Calculated properties

SrZrF6 (space group Cmme), holes by HSE06 + SOC → Seebeck coefficient at 600 K and a carrier concentration of 1e+18 cm⁻³ 794 μV K⁻¹, Seebeck coefficient at 600 K and a carrier concentration of 1e+19 cm⁻³ 596 μV K⁻¹, Seebeck coefficient at 600 K and a carrier concentration of 1e+20 cm⁻³ 398 μV K⁻¹, Seebeck coefficient at 600 K and a carrier concentration of 1e+21 cm⁻³ 207 μV K⁻¹
TlAlF4 (space group I4/mcm), holes by HSE06 + SOC → Seebeck coefficient at 600 K and a carrier concentration of 1e+18 cm⁻³ 779 μV K⁻¹, Seebeck coefficient at 600 K and a carrier concentration of 1e+19 cm⁻³ 581 μV K⁻¹, Seebeck coefficient at 600 K and a carrier concentration of 1e+20 cm⁻³ 383 μV K⁻¹, Seebeck coefficient at 600 K and a carrier concentration of 1e+21 cm⁻³ 186 μV K⁻¹
ilmenite-type CuVO₃ (space group R-3), electron carriers by HSE06 + SOC → Seebeck coefficient at 600 K and a carrier concentration of 1e+18 cm⁻³ -824 μV K⁻¹, Seebeck coefficient at 600 K and a carrier concentration of 1e+19 cm⁻³ -625 μV K⁻¹, Seebeck coefficient at 600 K and a carrier concentration of 1e+20 cm⁻³ -427 μV K⁻¹, Seebeck coefficient at 600 K and a carrier concentration of 1e+21 cm⁻³ -232 μV K⁻¹
monoclinic Sr₂GeS₄ (space group P2₁/m), electron carriers by HSE06 + SOC → Seebeck coefficient at 600 K and a carrier concentration of 1e+18 cm⁻³ -620 μV K⁻¹, Seebeck coefficient at 600 K and a carrier concentration of 1e+19 cm⁻³ -423 μV K⁻¹, Seebeck coefficient at 600 K and a carrier concentration of 1e+20 cm⁻³ -235 μV K⁻¹, Seebeck coefficient at 600 K and a carrier concentration of 1e+21 cm⁻³ -89 μV K⁻¹
GeSi3 (space group P-4m2), holes by HSE06 + SOC → Seebeck coefficient at 600 K and a carrier concentration of 1e+18 cm⁻³ 576 μV K⁻¹, Seebeck coefficient at 600 K and a carrier concentration of 1e+19 cm⁻³ 380 μV K⁻¹, Seebeck coefficient at 600 K and a carrier concentration of 1e+20 cm⁻³ 200 μV K⁻¹, Seebeck coefficient at 600 K and a carrier concentration of 1e+21 cm⁻³ 64 μV K⁻¹
monoclinic Cu₃GaAl₂Se₆ (space group C2), valence-band holes by r²SCAN + SOC (remark: The undoped crystal's own electrons and holes change the coefficient by 10 μV/K or more up to 10¹⁸ per cm³ at 900 K, and the second set's often at heavier doping and lower temperature too. Those values hang on the gap, and on giving electrons and holes the same relaxation time. r2SCAN usually makes a gap too narrow. HSE06 gives these bands a gap of 1.87 eV) → Seebeck coefficient at 600 K and a carrier concentration of 1e+18 cm⁻³ 654 μV K⁻¹, Seebeck coefficient at 600 K and a carrier concentration of 1e+19 cm⁻³ 457 μV K⁻¹, Seebeck coefficient at 600 K and a carrier concentration of 1e+20 cm⁻³ 271 μV K⁻¹, Seebeck coefficient at 600 K and a carrier concentration of 1e+21 cm⁻³ 124 μV K⁻¹
orthorhombic Ag₃(NO₃)₂(N₃) (space group Cmc2₁), electron carriers by r²SCAN + SOC → Seebeck coefficient at 600 K and a carrier concentration of 1e+18 cm⁻³ -734 μV K⁻¹, Seebeck coefficient at 600 K and a carrier concentration of 1e+19 cm⁻³ -536 μV K⁻¹, Seebeck coefficient at 600 K and a carrier concentration of 1e+20 cm⁻³ -338 μV K⁻¹, Seebeck coefficient at 600 K and a carrier concentration of 1e+21 cm⁻³ -148 μV K⁻¹
monoclinic ZnGeN₂ (space group P2₁/c), electron carriers by HSE06 + SOC → Seebeck coefficient at 600 K and a carrier concentration of 1e+18 cm⁻³ -394 μV K⁻¹, Seebeck coefficient at 600 K and a carrier concentration of 1e+19 cm⁻³ -205 μV K⁻¹, Seebeck coefficient at 600 K and a carrier concentration of 1e+20 cm⁻³ -66 μV K⁻¹